When ordered K0.5Li0.5N3 (I222, no. 23) is calculated with DFT (r2SCAN), the magnetic moment is 0.0 μB/atom.
We ran DFT (PBE) on Cu2NaSi (R-3m, no. 166) and found that its density is 3.89 g/cm³, its energy above competing phases is 0 meV/atom, its cohesive energy is 3.22 eV/atom and its states at Fermi level is 0.33 per eV per atom.